DFT results

r2SCAN predicts that Ce2Co3Ge5 (space group Ibam) has a mean atomic volume of 16.7 Å3/atom.